Compound & Symmetry & Case & Theory & Result & experimental value \\
\hline
hexagonal Co$_{3}$NiCu$_{3}$Ag intermetallic & P-6m2 & - & DFT (PBEsol) & mean atomic volume 12 Å^3/atom & - \\
gallium nitride & - & biaxially strained by +0.8% in the (11-20) plane & DFT-LDA & calculated minimum direct band gap 1.805 eV & unstrained GaN (wurtzite, P63mc): band gap = 3.5 eV (300 K) \\